Simulation summary

Formula, Symmetry, Case, Theory, Remark, Result
Rb2TeCl4I2, I4/m, -, PET-MAD-S 1.6 (machine-learned potential), -, incompressibility 9 GPa
monoclinic Y3Ru3Ga8, C2/m, "Sc substitutional on Y (Sc_Y) (16-fold site), site fraction 1/6", DFT-LDA, -, density of states within about 0.4 eV of the Fermi energy 0.542 states/eV per atom
rhombohedral CdGaSbTe, R3m, -, PET-OMAD-S (machine-learned potential), -, atomic volume 31.2 Å^3/atom
tetragonal Mg5PdAl, P4/mmm, "neutral Pd antisite on the Al site (Pd_Al), 56-atom cell, chemical potentials of the pure elements", PET-OMAD-S (machine-learned potential), -, E_form -1.19 eV
VSn2S5Se, Cm, "sheet, 2 layers", r2SCAN+D3(BJ), -, net magnetization 0.11 μB/atom
(110)-oriented tetragonal Zr3Ti2Ag surface, P4/mmm, 6.5 Å thick film, HSE, doubtful: it includes the strain energy of another functional's geometry, E_surf 1.66 J/m^2
(10-10)-oriented trigonal Zr8NO2 surface, P-3m1, 11.7 Å thick film, HSE03, -, work function 3.13 eV
orthorhombic AgSn5, Fmmm, "neutral Sn antisite on the Ag site (Sn_Ag), supercell of 24 atoms, under tin-rich conditions", r²SCAN, -, E_form 1.44 eV